DFT results

- HfPt<sub>2</sub>Zn<sub>2</sub> in Fddd: r²SCAN main component V<sub>zz</sub> of the EFG tensor at Pt -6.61 ×10²¹ V/m², η<sub>Q</sub>(Pt) 0.10
- La<sub>2</sub>Ir<sub>2</sub>Sn in Immm: r²SCAN main component V<sub>zz</sub> of the EFG tensor at Ir 25.3 ×10²¹ V/m², η<sub>Q</sub>(Ir) 0.72
- K<sub>2</sub>PtTe<sub>2</sub> in Immm: HSE06 + spin-orbit coupling thermoelectric power of the undoped crystal parallel to the a axis at 600 K -879 μV/K, thermoelectric power of the undoped crystal parallel to the a axis at 900 K -554 μV/K, intrinsic b-axis thermopower at 600 K 104 μV/K, intrinsic b-axis thermopower at 900 K -46 μV/K, intrinsic Seebeck coefficient along the c axis at 600 K -49 μV/K, intrinsic Seebeck coefficient along the c axis at 900 K 309 μV/K
- Bi<sub>3</sub>SbTe<sub>6</sub> in R-3m, iodine-for-tellurium substitution, 3a (0, 0, 0), allowed μ<sub>i</sub> giving the lowest defect ΔH<sub>f</sub>: r2SCAN+rVV10 with HSE06 band edges (remark: further charges may be stable) ΔE<sub>f</sub>(q = +1) with the Fermi energy at the VBM 0.41 eV
- La<sub>2</sub>Rh<sub>3</sub>Au<sub>4</sub> in Fmmm: r²SCAN main component V<sub>zz</sub> of the EFG tensor at Au -21.0 ×10²¹ V/m², η<sub>Q</sub>(Au) 0.66
- Sc<sub>2</sub>Zr<sub>8</sub>O<sub>19</sub> in P-4m2, p-type conduction: HSE06 + spin-orbit coupling (remark: The holes are so heavy that they may hop rather than move in bands, which the calculation assumes) thermopower at 900 K for a doping level of 1e+18 cm⁻³ 790 μV/K, thermopower at 900 K for a doping level of 1e+19 cm⁻³ 592 μV/K, thermopower at 900 K for a doping level of 1e+20 cm⁻³ 394 μV/K, thermopower at 900 K for a doping level of 1e+21 cm⁻³ 197 μV/K
- Sc<sub>2</sub>Mg<sub>2</sub>C in R-3m: r²SCAN volume 20.1 Å3/atom
- Hf<sub>2</sub>Ir<sub>3</sub>Si in R-3m, 193Ir Mössbauer resonance: r²SCAN nuclear quadrupole splitting of Ir -2.43 mm/s, main component V<sub>zz</sub> of the EFG tensor at Ir -15.1 ×10²¹ V/m², η<sub>Q</sub>(Ir) 0.52
- TiV<sub>6</sub>Sn<sub>6</sub> in P6/mmm: r²SCAN magnetization M 0.04 μB/atom
- NbIrGe in Pnma, 193Ir Mössbauer resonance: r²SCAN nuclear quadrupole splitting of Ir 0.42 mm/s, main component V<sub>zz</sub> of the EFG tensor at Ir 2.57 ×10²¹ V/m², η<sub>Q</sub>(Ir) 0.66
- antimony-selenium-sulfur glass (15 at.% Sb, 54 at.% Se and 31 at.% S): r2SCAN+rVV10 CN_avg 2.181, formation energy per atom (E<sub>form</sub>) -0.003 eV atom⁻¹
- AcPtAl<sub>4</sub>Si<sub>2</sub> in P4/mmm: r²SCAN main component V<sub>zz</sub> of the EFG tensor at Pt 7.96 ×10²¹ V/m², η<sub>Q</sub>(Pt) 0.00
- Cu<sub>10</sub>Te<sub>4</sub>S<sub>13</sub> in Cm, hydrogen interstitial: HSE (0/+) charge transition level above the VBM 0.80 eV, (0/+) charge transition level below the CBM 0.45 eV, (-/0) charge transition level above the VBM 0.87 eV, (-/0) charge transition level below the CBM 0.38 eV
- MgPd<sub>5</sub>Au<sub>2</sub> in Pbam, 197Au Mössbauer resonance: r²SCAN nuclear quadrupole splitting of Au -0.59 mm/s, main component V<sub>zz</sub> of the EFG tensor at Au -5.50 ×10²¹ V/m², η<sub>Q</sub>(Au) 0.20
- Li<sub>6</sub>CrI<sub>8</sub> in I4/mmm: r2SCAN + spin-orbit coupling orbital contribution to the Cr magnetic moment with spins oriented along the a axis 0.021 μ_B
- praseodymium oxytelluride in I4/mmm, nitrogen-for-oxygen substitution, growth conditions most conducive to defect formation: r2SCAN with HSE06 band edges (remark: further charges may be stable) formation energy with the Fermi level at midgap 0.42 eV
- PdPt6Sb2 in Immm: r²SCAN η<sub>Q</sub>(Pd) 0.41
- Cu<sub>2</sub>ZnIn<sub>2</sub>S<sub>5</sub> in Cm, lithium-for-zinc substitution: HSE (-/0) charge transition level above the VBM 0.06 eV, (-/0) charge transition level below the CBM 1.10 eV
- Zr2Rh5Ir in Pbam: r²SCAN main component V<sub>zz</sub> of the EFG tensor at Ir -8.88 ×10²¹ V/m², η<sub>Q</sub>(Ir) 0.03
- MgP4O11 in P21/c, holes: r2SCAN + spin-orbit coupling (remark: The holes are so heavy that they may hop rather than move in bands, which the calculation assumes) peak τ-scaled power factor σS²/τ at room temperature 11 ×10¹⁰ W/(m K² s), peak τ-scaled power factor σS²/τ at 600 K 14 ×10¹⁰ W/(m K² s), peak τ-scaled power factor σS²/τ at 900 K 13 ×10¹⁰ W/(m K² s)
- Mg2IrGe in P63/mmc: r²SCAN absolute value of the nuclear quadrupole coupling constant of iridium 140 MHz, highest-frequency Ir NQR line 69.9 MHz
- IrCuSn<sub>4</sub> in I4/mcm, 193Ir Mössbauer resonance: r²SCAN nuclear quadrupole splitting of Ir 0.12 mm/s, main component V<sub>zz</sub> of the EFG tensor at Ir 0.77 ×10²¹ V/m², η<sub>Q</sub>(Ir) 0.00
- P21/m TiS3(001) on I-43d Bi4Ge3O12(100): r2SCAN+rVV10 with HSE06 band edges band offset CBM(TiS<sub>3</sub>) − CBM(Bi<sub>4</sub>Ge<sub>3</sub>O<sub>12</sub>) -0.88 eV
- baddeleyite-type tantalum oxynitride, tungsten-for-tantalum substitution, growth conditions most conducive to defect formation: r2SCAN with HSE06 band edges ΔE<sub>f</sub>(q = +1) with the Fermi energy at the VBM -1.25 eV, ΔE<sub>f</sub>(q = 0) with the Fermi energy at the VBM 1.27 eV
- FeNpBr<sub>6</sub> in P-31m: r2SCAN+U+rVV10 n(Fe 3d) per atom summed over filled states 6.2, normalized first moment of the occupied Fe 3d projected density of states about the VBM -4.07 eV, n(Np 6d) per atom summed over filled states 2.2, n(Np 5f) per atom summed over filled states 3.9, normalized first moment of the occupied Np 5f projected density of states about the VBM -0.64 eV, n(Br 4p) per atom summed over filled states 5.3
- KLiSO4 in P63: r²SCAN u<sub>rms</sub> of K along c at 298 K 0.134 Å, rms displacement of K perpendicular to c at 298 K 0.138 Å, u<sub>rms</sub> of Li along c at 298 K 0.123 Å, rms displacement of Li perpendicular to c at 298 K 0.125 Å, u<sub>rms</sub> of S along c at 298 K 0.098 Å, rms displacement of S perpendicular to c at 298 K 0.099 Å
- RbHgInBr<sub>4</sub> in C2/m: r2SCAN+rVV10 main component V<sub>zz</sub> of the EFG tensor at Hg -4.49 ×10²¹ V/m², η<sub>Q</sub>(Hg) 0.35
- tetragonal barium titanate, arsenic-for-oxygen substitution, on the 1b lattice site at 0.5, 0.5, 0.04: r2SCAN with HSE06 band edges (remark: further charges may be stable; By its imaginary polar vibration the perfect crystal would distort at 0 K, and these numbers are for the undistorted form) (-/+) charge transition level above the VBM 2.41 eV, (-/+) charge transition level below the CBM 0.90 eV
- La<sub>2</sub>MnIr<sub>3</sub>As<sub>4</sub> in P-4m2: r²SCAN η<sub>Q</sub>(Mn) 0.21
- NiAs-type manganese antimonide: r2SCAN + spin-orbit coupling MAE density -0.27 MJ/m³, magnetic anisotropy energy (MAE) -0.072 meV per magnetic atom
- Dy3AlC in Pm-3m, holes: HSE thermopower at 600 K for a doping level of 1e+18 cm⁻³ -28 μV/K, thermopower at 600 K for a doping level of 1e+19 cm⁻³ -26 μV/K, thermopower at 600 K for a doping level of 1e+20 cm⁻³ -4 μV/K, thermopower at 600 K for a doping level of 1e+21 cm⁻³ 76 μV/K
- Ti<sub>2</sub>NiIrCu<sub>2</sub>Ga<sub>2</sub> in P-4m2: r²SCAN main component V<sub>zz</sub> of the EFG tensor at Ir 0.49 ×10²¹ V/m², η<sub>Q</sub>(Ir) 0.00, absolute value of the nuclear quadrupole coupling constant of iridium 9.76 MHz, highest-frequency Ir NQR line 4.88 MHz